According to HSE06, Au_Ta (site 1 of 2) in 6R-tantalum(IV) sulfide (space group #160) (1 in every 8 substituted) (remark: doubtful: it includes the strain energy of another functional's geometry) has a substitutional energy of 4.9 eV.